Calculated properties

When the aqueous cleavage of the Si-O bond of Si(OH)3-OAs(OH)2 (a cluster model of arsenic-doped oxide) by HF with H3PO4 (3 additional explicit water molecules, 1 M preassociated etchant, associative pathway) is calculated with ωB97M-V/SMD//B3LYP-D4 (remark: this method missed its lab check), the gas-phase electronic contribution to the activation free energy at 25 °C is -121.3 kJ/mol, the continuum solvation component of the Gibbs free energy barrier at 25 °C is 98.3 kJ/mol, the ZPE contribution to ΔG‡ at 25 °C is 11.3 kJ/mol, the thermal contribution to the activation enthalpy (excluding zero-point energy) at 25 °C is -5.9 kJ/mol and the entropic barrier −TΔS‡ at 25 °C is 69.9 kJ/mol.